Task: estimate the DFT (LDA) result for TaNbRu2 [P4/mmm].
Answer: density of electronic states g(E) within roughly 0.2 eV on either side of the Fermi level 0.890 states/eV per atom